Computed values

r2SCAN+rVV10 predicts that Pt4SSe6Te [P1] has a density of states within about 0.4 eV of the Fermi energy of 0.228 states/eV per atom.